First-principles data

We ran MACE-MPA-0+D3(BJ) (machine-learned potential) on Cd(In) (site 1 of 3) in ordered In0.75Ga0.25Se0.75S0.25 (P3m1, #156) ((0001) biaxial strain ε∥ = +3% (ordered-cell indexing), 1 of 12 sublattice sites) and found that its energy of substitution is 0.53 eV.
We ran r²SCAN+rVV10 on Mg(Bi) (site 2 of 2) in a sheet of Bi2InSbS2Te4 (site fraction 1/4) (remark: doubtful: it includes the strain energy of another functional's geometry) and found that its energy of substitution is -0.70 eV.
When Te substituting for P in Al3NPAs (P3m1) (1 in 4) is calculated with DFT (PBEsol), the energy of substitution is 1.42 eV.
We ran DFT (PBE) on Sn(In) in InSb (P3m1, #156) (site fraction 1/18) (remark: doubtful: it includes the strain energy of another functional's geometry) and found that its energy of substitution is 0.51 eV.
When Sb substituting for Ta in TaNbVN3 (P3m1) (1 in 4) is calculated with DFT (PBEsol) (remark: doubtful: it includes the strain energy of another functional's geometry), the energy of substitution is 6.21 eV.
When C substituting for N (next to 3 Al and 1 Ga) in Ga2AlN3 (P3m1) (1 in 12) is calculated with DFT (r2SCAN) (remark: doubtful: it includes the strain energy of another functional's geometry), the energy of substitution is 4.50 eV.
When Y substituting for Mg (site 1 of 2) in MgZn2O3 (P3m1) (1 in 6) is calculated with WC (remark: doubtful: it includes the strain energy of another functional's geometry), the energy of substitution is -0.55 eV.
We ran PBE+D3 on O(C) in LiC6 (Cmmm, #65) (site fraction 1/24) (remark: doubtful: it includes the strain energy of another functional's geometry) and found that its energy of substitution is 2.01 eV.